DFT results

PBE0-D4//rev-vdW-DF2 gives the sublimation 1/2 Ca2(iPr-guan)4(s) → CaC18H40N6(g) (P-1 molecular solid, 2 f.u. in each primitive cell, hypothetical packing borrowed from the analogous strontium compound) (remark: the same calculation in rev-vdW-DF2 missed its lab check on differences between like compounds) a ΔE_sub (static, no vibrations) of 166.1 kJ/mol and a molar enthalpy of sublimation at T = 298 K, taken as the electronic sublimation energy minus 2RT of 161.1 kJ/mol.
PBEsol + Landauer transport gives fluorine at the (001) twist boundary (Σ5) of fcc copper (solute in place of Cu, solute density per area 1.56 nm⁻²) (remark: the same calculation in r2SCAN missed its lab check on pure metals' clean boundaries; may not be converged) an additional specific resistance due to the solute of 0.087 fΩ m², a Sharvin-corrected specific resistance of 0.247 fΩ m², a 1 − T̄ (T̄ = mean electron transmission probability) of 21.5 % and a Landauer conductance per unit area of 0.8714 ×10¹⁵ S/m².